Calculated properties

## alpha-tin monoxide, +0.8% (100) biaxial strain
PBE+D3(BJ) results
density of states within about 0.2 eV of the Fermi level: 0.032 states/eV per atom
energy relative to the unstrained cell: 0.066 meV/atom
mean in-plane stress, positive in tension: 0.244 GPa

## Ag₄AsI [I4/mmm, tetragonal], using the Na₄AsI cell parameters
WC results
density of states within about 0.2 eV of the Fermi level: 0.340 states/eV per atom